First-principles data

| crystal | space group | case | functional | result |
|---|---|---|---|---|
| FeIrRhPd | P4mm | - | DFT (LDA) | density of states within about 0.4 eV of the Fermi level 1.249 states/eV per atom; largest spin moment on one atom 2.594 μB |
| Ge4C | C2/m | - | DFT-PBEsol | shortest distance between two atoms 1.996 Å |
| trigonal TaPtSe2Te2 | #164 | As_Se defect, sublattice concentration 1/8 | hybrid DFT (HSE06) | density of states within about 0.4 eV of the Fermi level 0.307 states/eV per atom |
| RuCo3 | P-6m2 | (11-20) surface, 3.8 Å film | PBEsol+SOC | magnetic moment 1.32 μB/atom |